Simulation summary

Q: What does r2SCAN molecular dynamics give for the recoil ejection of MoO2 from the surface of one-layer MoS2 with 2.9 S atoms per nm² replaced by O (collective outward surface-normal recoil of 19.18 eV on MoO2 with its co-shared ligands, 4 Mo-S and 4 O-Mo substrate bonds, Mo 1.66 Å below the highest atom, 1.40 nm² cell, 0 K, one trajectory)?
A: The outward z-displacement of MoO2 at time 122.3 fs is 3.51 Å, the outward z-displacement of MoO2 at time 154.09 fs is 4.01 Å, the outward z-displacement of MoO2 at time 190.76 fs is 4.51 Å, the outward z-displacement of MoO2 at time 241.93 fs is 5.00 Å, the outward z-displacement of MoO2 at time 298.08 fs is 5.51 Å and the outward z-displacement of MoO2 at time 354.88 fs is 6.00 Å.